Calculated properties

formula, space group, case, method, result
palmierite-type strontium phosphate, -, gold at an interstitial site (Auᵢ), "r2SCAN, against HSE06's band edges", "defect's donor level, below the conduction-band bottom 2.93 eV; defect's acceptor level, above the valence-band top 4.51 eV; defect's deepest level, from the nearer band edge 2.93 eV"
orthorhombic TaHf₂O₅N, Pca2₁, -, HSE06, magnetic moment 0.00 μB/atom
tetragonal Ti₄Sr₉O₁₇, I4/mmm, -, r²SCAN, formation energy -3.33 eV/atom
TlInCl2, P4mm, (102) surface, r2SCAN+rVV10, surface energy 0.29 J/m2
cubic Ba₂K₂Te₃, P2₁3, -, HSE06, calculated least direct gap 3.39 eV
(100)-oriented L10 manganese aluminum surface, -, -, r²SCAN, surface energy 1.91 J/m2
Lu14Si14O47, P1, -, G0W0 with spin-orbit coupling, calculated band gap 4.17 eV
monoclinic Ni₈VZr₇As₈, Pm, -, r²SCAN, density 8.05 g/cm³; energy above competing phases 29 meV/atom; cohesive energy 5.25 eV/atom; states at Fermi level 0.46 per eV per atom